Simulation summary

## B2 CoAl in Pm-3m, Ir substituting for Al, 1 in 16
DFT-r2SCAN results
lattice constant a: 2.833 Å
mean distance from the doped site to its 8 nearest neighbours: 2.493 Å
change in volume per atom: 1.064 %

## Cu2InAlO4 in Imm2, Zn substituting for In, 1 in 4
DFT-r2SCAN results
calculated widest gap near the Fermi level: 1.313 eV
calculated gap between filled and empty levels: 0.000 eV

## Pb6TeSe3Br4 in P1
PET-MAD-S 1.6 (machine-learned potential) results
volume: 36 Å³ per atom

## Y2Mn2Ga2B in C2/m
DFT-r2SCAN results
density of states within about 0.4 eV of the Fermi level: 0.593 states/eV per atom
shear modulus (Hill average): 59.92 GPa
Young's modulus (Hill average): 153.5 GPa
Poisson's ratio (Hill average): 0.281
longitudinal speed of sound in a polycrystal: 5.611 km/s
transverse speed of sound in a polycrystal: 3.099 km/s

## Ti2Ru3Ir3Al4 in Imm2, Fe substituting for Ir (next to 6 Al, 4 Ir, 2 Ru and 2 Ti), 1 in 6
DFT-PBEsol results
density of states within about 0.4 eV of the Fermi level: 0.401 states/eV per atom

## MgHf4In5 in P4/mmm, (101) surface, 12.2 Å film
r²SCAN+D3(BJ) results
surface energy: 1.7 J/m²

## Zr2TiNi4Sb4 in I-42m, neutral Zr vacancy defect, 33-atom cell
DFT-HSE06 results
calculated gap between filled and empty levels: 0.000 eV

## MoCo5Pt6 in Immm
EAM (force field) results
remark: without LO-TO splitting
highest zone-center phonon frequency: 236 cm⁻¹

## MgZr2 in C2/m, Hf substituting for Zr, 1 in 24
HISS results
density of states within about 0.4 eV of the Fermi level: 0.431 states/eV per atom

## RuGeSi (001) surface in P4/nmm, 10.7 Å film
r²SCAN-L results
surface energy: 1.0 J/m²

## Sc6PtTe2 (10-10) surface in P-62m, 6.7 Å film
DFT-r2SCAN results
mean distance to the nearest neighbour: 2.803 Å
distance between the film's outermost nuclei: 4.737 Å
shortest distance between two atoms: 2.622 Å

## Zr3FeAl3Si2 in P31m, neutral Fe-on-Si antisite, 27-atom cell, from the pure elements
DFT (LDA) results
remark: doubtful: it includes the strain energy of another functional's geometry
formation energy: 0.9 eV

## Rb2AuCl (10-10) surface in R-3m, 8.1 Å film
DFT-PBEsol results
electron affinity: 2.3 eV

## MoSTe in Imm2, ultrathin sheet, 2 layers
DFT-r2SCAN results
electron affinity: 4.0 eV

## Ti3Ni3GeSi2 (10-10) surface in P-62m, 5.3 Å film
HSEsol results
calculated band gap: 0.0 eV

## WAl4 in Cm, Na replacing W (11-fold site), 1 in 6
DFT-PBEsol results
density of states within about 0.4 eV of the Fermi level: 0.268 states/eV per atom

## CdSiP2 (cadmium silicon phosphide) in I-42d, Ni replacing Cd, 1 in 10
DFT-HSE06 results
calculated gap between filled and empty levels: 1.119 eV

## InAlS2 (010) surface in Ima2, 18.0 Å film
DFT-r2SCAN results
surface energy: 0.4 J/m²

## ZnCd5Se3S3 in Pm
HLE17 results
calculated band gap: 1.9 eV

## La4GaSb in C2/c, neutral La-on-Sb antisite, 24-atom cell, from the pure elements
DFT-HSE06 results
remark: doubtful: it includes the strain energy of another functional's geometry
formation energy: 3.6 eV

## Pt4SSe5Te2 in Pm
rev-vdW-DF2 results
remark: doubtful
density of states within about 0.4 eV of the Fermi level: 0.315 states/eV per atom

## NbAsO5 (niobium oxide arsenate) in P4/n, Hf replacing Nb, 1 in 4
DFT-r2SCAN results
lattice constant a: 6.616 Å
lattice constant c: 4.090 Å
mean distance from the doped site to its 5 nearest neighbours: 2.046 Å
change in volume per atom: 1.607 %

## Zr2Ru3In in P4/mmm, neutral Zr vacancy defect, 24-atom cell, from the pure elements
PET-OMAD-S (machine-learned potential) results
formation energy: 5.2 eV

## Sr3GeO (001) surface in Pnma, 3.5 Å film
DFT-r2SCAN results
surface energy: 0.7 J/m²

## Zr4TiZn in P4/mmm
DFT-HSE06 results
calculated band gap: 0.0 eV

## Nb4N5 in I4/m, P substituting for N (4-fold site), 20% P
vdW-DF results
density of states within about 0.4 eV of the Fermi level: 0.465 states/eV per atom

## Ti4InGeN2 in P-6m2, S substituting for N, 1 in 8
optB88-vdW results
remark: doubtful: it includes the strain energy of another functional's geometry
substitution energy: 2.2 eV

## Fe5AlSi4 in P4/mmm
DFT-PBEsol results
calculated band gap: 0.0 eV

## PtPdTeSe3 in Pc
DFT-PBEsol results
shortest distance between two atoms: 2.405 Å

## In3Al3PAs5 in Pm, Mg replacing Al (next to 3 As and 1 P), 1 in 6
DFT-HSE06 results
calculated widest gap near the Fermi level: 1.286 eV
calculated gap between filled and empty levels: 0.000 eV

## Sr2Pd3Ge in R-3m, neutral Sr vacancy, 24-atom cell
r²SCAN+SOC results
density of states within about 0.4 eV of the Fermi level: 0.333 states/eV per atom

## VSiO3 (001) surface in C2/c, 7.4 Å film
DFT-r2SCAN results
remark: not the ground state
mean distance to the nearest neighbour: 1.704 Å
distance between the film's outermost nuclei: 5.962 Å
shortest distance between two atoms: 1.595 Å